Computed values

r2SCAN + T-matrix and Boltzmann transport predicts that Se(N) in wurtzite GaN (P63mc) (charge +1, no free-carrier scattering, 1e20 defects/cm³, averaged over directions) (remark: this method missed its lab check on dopants that give free carriers) has a lattice thermal conductivity at 300 K (with only the defect's mass change) of 165 W/(m K).
HSE06 (partly with r2SCAN force constants) + T-matrix and Boltzmann transport predicts that P on Si's site in 4H-SiC (P63mc) (4H polytype, quasi-cubic (k) Si site, charge +1, no free-carrier scattering, 1e20 defects/cm³) (remark: the same calculation in r2SCAN missed its lab check on dopants that give free carriers; the defect's scattering is probably a little low) has a lattice thermal conductivity at 300 K (perpendicular to c) of 483 W/(m K) and a lattice thermal conductivity at 300 K (along c) of 390 W/(m K).
PBEsol (partly with r2SCAN force constants) + T-matrix and Boltzmann transport gives Rh(Al) in sapphire (Al2O3) (neutral, 1e20 defects/cm³, averaged over directions) (remark: the same calculation in r2SCAN missed its lab check) a lattice thermal conductivity at 300 K (with only the defect's mass change) of 29.0 W/(m K) and a lattice thermal conductivity at 300 K (with only the defect's force-constant change) of 34.1 W/(m K).
PBEsol (partly with r2SCAN force constants) + Boltzmann transport (3- and 4-phonon scattering) gives cubic InP (F-43m) (remark: only informally compared with measurements) a lattice thermal conductivity at 300 K (isotopically pure) of 51.7 W/(m K).
PBEsol (partly with r2SCAN force constants) + T-matrix and Boltzmann transport predicts that Cd(Al) in wurtzite AlN (charge -1, no free-carrier scattering, averaged over directions) (remark: the same calculation in r2SCAN missed its lab check on dopants that give free carriers; the defect's scattering is probably a little low; from a small supercell, whose images affect the defect strongly) has a lattice thermal conductivity at 300 K (1e17 defects/cm³) of 310 W/(m K), a lattice thermal conductivity at 300 K (1e18 defects/cm³) of 295 W/(m K), a lattice thermal conductivity at 300 K (1e19 defects/cm³) of 239 W/(m K), a lattice thermal conductivity at 300 K (1e20 defects/cm³) of 121 W/(m K) and a lattice thermal conductivity at 300 K (1e21 defects/cm³) of 35.0 W/(m K).
PBEsol (partly with r2SCAN force constants) + T-matrix and Boltzmann transport gives Ga(Al) in cubic AlAs (neutral, 1e20 defects/cm³) (remark: the same calculation in r2SCAN missed its lab check) a lattice thermal conductivity at 300 K (free paths limited by boundaries to 20 nm) of 7.42 W/(m K), a lattice thermal conductivity at 300 K (free paths limited by boundaries to 100 nm) of 17.1 W/(m K) and a lattice thermal conductivity at 300 K (free paths limited by boundaries to 1000 nm) of 33.5 W/(m K).
PBEsol (partly with r2SCAN force constants) + T-matrix and Boltzmann transport predicts that O(C) in cubic diamond (C) (charge +1, 1 unpaired electron, no free-carrier scattering) (remark: the same calculation in r2SCAN missed its lab check on dopants that give free carriers; leaves out scattering by the defect's spin or reorientation; from a small supercell, whose images affect the defect strongly) has a lattice thermal conductivity at 300 K (1e17 defects/cm³) of 2300 W/(m K), a lattice thermal conductivity at 300 K (1e18 defects/cm³) of 2220 W/(m K), a lattice thermal conductivity at 300 K (1e19 defects/cm³) of 1720 W/(m K), a lattice thermal conductivity at 300 K (1e20 defects/cm³) of 855 W/(m K) and a lattice thermal conductivity at 300 K (1e21 defects/cm³) of 346 W/(m K).
r2SCAN + T-matrix and Boltzmann transport predicts that P on Ga's site in zinc-blende GaAs (F-43m) (charge +2, no free-carrier scattering, 1e20 defects/cm³) (remark: this method missed its lab check on dopants that give free carriers; the defect's scattering is probably a little low) has a lattice thermal conductivity at 300 K (free paths limited by boundaries to 20 nm) of 5.79 W/(m K), a lattice thermal conductivity at 300 K (free paths limited by boundaries to 100 nm) of 12.1 W/(m K) and a lattice thermal conductivity at 300 K (free paths limited by boundaries to 1000 nm) of 22.7 W/(m K).